Computed values

Compound & Symmetry & Theory & Electron band mass [m_0] \\
\hline
rhombohedral aluminum monoxycarbide & R-3m, rhombohedral & MS0 & 0.30 \\